DFT results

scalar-relativistic r2SCAN run on two-atom system of uncharged Hf and Tl in free space, lowest electronic state found, unrestricted calculation finished: number of spin-up minus spin-down electrons with the atoms 0.45 Å apart = 1, number of spin-up minus spin-down electrons with the atoms 0.5 Å apart = 3, number of spin-up minus spin-down electrons with the atoms 0.6 Å apart = 3, number of spin-up minus spin-down electrons with the atoms 0.7 Å apart = 3, number of spin-up minus spin-down electrons with the atoms 0.8 Å apart = 3, number of spin-up minus spin-down electrons with the atoms 0.9 Å apart = 3
scalar-relativistic r2SCAN run on two-atom system of uncharged Re and Os in free space, lowest electronic state found, unrestricted calculation finished: number of spin-up minus spin-down electrons with the atoms 1 Å apart = 3, number of spin-up minus spin-down electrons with the atoms 1.1 Å apart = 3, number of spin-up minus spin-down electrons with the atoms 1.2 Å apart = 3, number of spin-up minus spin-down electrons with the atoms 1.3 Å apart = 3, number of spin-up minus spin-down electrons with the atoms 1.4 Å apart = 3, number of spin-up minus spin-down electrons with the atoms 1.5 Å apart = 3